{"formula": "tetragonal LiNaCs2Se2", "sg": "#115", "xc": "HSE06", "remark": "doubtful: it includes the strain energy of another functional's geometry", "mixing energy relative to CsNaSe and CsLiSe in the P4/nmm structure [meV atom⁻¹]": 21.93}